Calculations on perovskite barium zirconium trisulfide (No. 62) with optB86b-vdW yield a V/N of 24.7 Å^3/atom.